compound & symmetry & system & method & remark & DOS within ~0.4 eV of E$_{F}$ [states/eV per atom] \\
\hline
YbAgSe2 & P212121 & - & GAM & - & 0.000 \\
tetragonal Au$_{2}$RhY & No. 119 & neutral Xe in an interstitial position, supercell size: 32 atoms & PBEsol & doubtful: a label or description may not fit the structure that was computed & 0.416 \\